Calculated properties

Calculations on TiMoN2 (space group P3m1) with LAK yield a density of states within about 0.2 eV of the Fermi level of 0.379 states/eV per atom and a mean Fermi velocity of 2.438 10⁵ m/s.

Calculations on MoTi₂NbN₄ (space group P2/m, #10) with DFT-PBEsol yield a density of states within about 0.2 eV of the Fermi level of 0.457 states/eV per atom.

Calculations on Ta₂NbSi₆ (space group C222, #21) with DFT (r2SCAN) yield a density of states within about 0.2 eV of the Fermi level of 0.321 states/eV per atom.

Calculations on Nb₂CAs MAX phase with DFT-PBEsol yield a density of states within about 0.2 eV of the Fermi level of 0.366 states/eV per atom.

With optB88-vdW, we obtain for Sc6MgCdC2 (space group Fm-3m) (+3% biaxial strain in the (001) plane) a density of states within about 0.2 eV of the Fermi level of 1.160 states/eV per atom.

With DFT (r2SCAN), we obtain for Ga₂NP (space group P3m1, #156) a density of states within about 0.2 eV of the Fermi level of 0.066 states/eV per atom.

With DFT-PBEsol, we obtain for RhCo4 (space group I4/mmm) a density of states within about 0.2 eV of the Fermi level of 1.321 states/eV per atom, a spin polarisation near the Fermi level of -41.05 % and a largest spin moment on one atom of 1.660 μB.

Calculations on LiLaAu₄Ge₄ (space group P4mm, #99) with DFT (r2SCAN) yield a density of states within about 0.2 eV of the Fermi level of 0.387 states/eV per atom.

Calculations on B2 NiAl (space group Pm3̄m, #221) (pressure: 4.5 GPa) with DFT (r2SCAN) yield a density of states within about 0.2 eV of the Fermi level of 0.397 states/eV per atom and a mean Fermi velocity of 7.193 10⁵ m/s.

With DFT (r2SCAN), we obtain for Hf₂TaC₃ (space group I4/mmm, #139) a density of states within about 0.2 eV of the Fermi level of 0.197 states/eV per atom.

With SCAN, we obtain for W₃Mo₃B₂P₂ (space group Amm2, #38) (+2% (001) biaxial strain) a density of states within about 0.2 eV of the Fermi level of 0.521 states/eV per atom.

With RPBE, we obtain for ordered W₀.₇₅Mo₀.₂₅C (space group Amm2, #38) a density of states within about 0.2 eV of the Fermi level of 0.171 states/eV per atom.

Calculations on RuCoAl₂ (space group I4/mmm, #139) (uniaxial strain ε = -1% along [100]) with revPBE yield a density of states within about 0.2 eV of the Fermi level of 0.501 states/eV per atom.

With PW91, we obtain for γ-MoC (under +2.25% shear between [11̄00] and [112̄0]) a density of states within about 0.2 eV of the Fermi level of 0.214 states/eV per atom and a mean Fermi velocity of 5.548 10⁵ m/s.

With RPBE, we obtain for MnFe₃Pt₂Co₂ (space group Pmmm, #47) a density of states within about 0.2 eV of the Fermi level of 0.858 states/eV per atom, a spin polarisation near the Fermi level of -35.77 % and a largest spin moment on one atom of 3.158 μB.

With DFT-PBEsol, we obtain for Cu₂AgSn (space group Fm3̄m, #225) (+2.25% (001) biaxial strain) a density of states within about 0.2 eV of the Fermi level of 0.223 states/eV per atom, a mean Fermi velocity of 11.86 10⁵ m/s, an energy relative to the unstrained cell of 0.917 meV/atom and a mean in-plane stress, positive in tension of 0.228 GPa.

With DFT (LDA), we obtain for TiReS₄ (space group P6̄m2, #187) (pressure: 6 GPa) a density of states within about 0.2 eV of the Fermi level of 0.814 states/eV per atom.

With AM05, we obtain for MoN (space group P63/mmc) (+3% biaxial strain in the (0001) plane, other dimensions held) a density of states within about 0.2 eV of the Fermi level of 0.441 states/eV per atom.

Calculations on fcc Ru with DFT-PBEsol yield a density of states within about 0.2 eV of the Fermi level of 1.023 states/eV per atom and a mean Fermi velocity of 7.127 10⁵ m/s.

Calculations on rock-salt CdTe (space group Fm-3m) (-1.5% biaxial strain in the (001) plane) with PBE+D3(BJ) yield a density of states within about 0.2 eV of the Fermi level of 0.424 states/eV per atom, a mean Fermi velocity of 5.838 10⁵ m/s, an energy relative to the unstrained cell of 4.782 meV/atom and a mean in-plane stress, positive in tension of -1.932 GPa.

Calculations on L12 Fe3Pd (space group Pm-3m) with DFT-PBE yield a density of states within about 0.2 eV of the Fermi level of 1.147 states/eV per atom, a mean Fermi velocity of 3.033 10⁵ m/s, a spin polarisation near the Fermi level of -73.33 % and a largest spin moment on one atom of 2.729 μB.

Calculations on ZrVMn (space group Imma) (on the lattice of ZrNbMn) with DFT-PBE (remark: doubtful) yield a density of states within about 0.2 eV of the Fermi level of 0.819 states/eV per atom, a spin polarisation near the Fermi level of 15.69 % and a largest spin moment on one atom of 1.921 μB.

Calculations on WAg (space group Cmmm) (at 2.5 GPa) with DFT-PBEsol yield a density of states within about 0.2 eV of the Fermi level of 0.652 states/eV per atom and a mean Fermi velocity of 5.736 10⁵ m/s.

Calculations on Mo2BC (space group I-4m2) with optB86b-vdW yield a density of states within about 0.2 eV of the Fermi level of 0.457 states/eV per atom.

With DFT-PBE, we obtain for fluorite-type AuAl₂ (pressure: 4 GPa) a density of states within about 0.2 eV of the Fermi level of 0.289 states/eV per atom and a mean Fermi velocity of 11.26 10⁵ m/s.

With WC, we obtain for CrSi2-type TaGe₂ a density of states within about 0.2 eV of the Fermi level of 0.362 states/eV per atom.

Calculations on InGa₂PBi₂ (space group I4̄m2, #119) (ε = +2% along [100], all other strain components zero) with DFT-PBEsol yield a density of states within about 0.2 eV of the Fermi level of 0.158 states/eV per atom, an energy relative to the unstrained cell of 2.233 meV/atom and a uniaxial stress, positive in tension of 1.327 GPa.

Calculations on AuCuGe₂ (space group P3̄m1, #164) with WC yield a density of states within about 0.2 eV of the Fermi level of 0.351 states/eV per atom and a mean Fermi velocity of 10.07 10⁵ m/s.

With DFT-PBEsol, we obtain for Zr₃NbC₄ (space group R3̄m, #166) (+2% (0001) biaxial strain) a density of states within about 0.2 eV of the Fermi level of 0.279 states/eV per atom, an energy relative to the unstrained cell of 15.40 meV/atom and a mean in-plane stress, positive in tension of 9.946 GPa.

Calculations on Ti₃Nb₃Ga₂ (space group Pmm2, #25) with DFT-PBEsol yield a density of states within about 0.2 eV of the Fermi level of 1.321 states/eV per atom.

Calculations on B2 TiFe (+1.2% (001) biaxial strain) with DFT (r2SCAN) yield a density of states within about 0.2 eV of the Fermi level of 0.189 states/eV per atom, a mean Fermi velocity of 5.820 10⁵ m/s, an energy relative to the unstrained cell of 5.496 meV/atom and a mean in-plane stress, positive in tension of 5.614 GPa.

Calculations on Pd₃Ni₃GeSi₂ (space group P6̄, #174) with AM05 yield a density of states within about 0.2 eV of the Fermi level of 0.269 states/eV per atom.